DFT results

Compound & System & Functional & Remark & Result \\
\hline
amorphous InGaZnO4 of low density (5.24 g/cm³) & Ga atom (neighbours O at 1.84, 1.85 and 1.85 Å; nearest metal Ga at 2.77 Å; 1.82 Å from the defect) at an O vacancy (charge +1; the missing O was bonded to 2 Ga and 1 Zn; nearest metals Ga at 1.6 Å, Ga at 1.8 Å, Zn at 2.0 Å, Zn at 3.1 Å and Ga at 3.7 Å) & r2SCAN & a learned potential made the glass; this form is never the stable one in HSE06 & net s spin on the atom (in its PAW sphere) 0.032 electrons; net p spin on the atom (in its PAW sphere) 0.065 electrons; net d spin on the atom (in its PAW sphere) 0.019 electrons \\
amorphous oxide of In and Zn in the atomic ratio 1:2 & Zn atom (neighbours O at 1.90, 1.93, 1.99 and 2.14 Å; H at 1.70 Å; nearest metal Zn at 3.02 Å; 1.7 Å from the defect) at interstitial H (charge 0; as H on metal; nearest metals Zn at 1.7 Å, In at 2.0 Å, Zn at 2.3 Å, In at 2.8 Å and In at 2.9 Å) & r2SCAN & a learned potential made the glass; the structure isn't a minimum in HSE06; this form is never the stable one in HSE06 & net s spin on the atom (in its PAW sphere) -0.011 electrons; net p spin on the atom (in its PAW sphere) -0.009 electrons; net d spin on the atom (in its PAW sphere) 0.086 electrons \\
non-crystalline In–Ga–Zn oxide with [In]:[Ga]:[Zn] = 3:1:2 & O atom (neighbours In at 2.14 Å (which has 6 O), In at 2.15 Å (5 O), In at 2.20 Å (5 O), In at 2.53 Å (5 O); 2.52 Å from the defect) at an O vacancy (charge +1; the missing O was bonded to 3 In; nearest metals In at 2.0 Å, In at 2.0 Å, In at 2.2 Å, Ga at 3.5 Å and Zn at 3.7 Å) & r2SCAN & a learned potential made the glass; this form is never the stable one in HSE06 & net s spin on the atom (in its PAW sphere) 0.008 electrons; net p spin on the atom (in its PAW sphere) 0.037 electrons \\
non-crystalline In–Ga–Zn oxide with [In]:[Ga]:[Zn] = 1:2:1 & In atom (neighbours O at 2.08, 2.10, 2.15, 2.16 and 2.18 Å; nearest metal In at 3.04 Å; 2.23 Å from the defect) at an O vacancy (charge +1; the missing O was bonded to 2 In, 1 Ga and 1 Zn; nearest metals Zn at 2.1 Å, In at 2.2 Å, In at 2.3 Å, Ga at 2.5 Å and In at 3.3 Å) & HSE06 on r²SCAN geometries & a learned potential made the glass; this form is never the stable one in HSE06 & net s spin on the atom (in its PAW sphere) 0.010 electrons; net p spin on the atom (in its PAW sphere) 0.007 electrons; net d spin on the atom (in its PAW sphere) 0.004 electrons \\